Simulation summary

Q: What does r2SCAN give for an interstitial metal atom, Hf, in a-SiN:H with hydrogen concentration of 20 at.% (charge +4, mean over cells' lowest sites) (remark: this method missed its lab check; the glass is a bond-switching model)?
A: The dNN of Hf is 2.06 Å.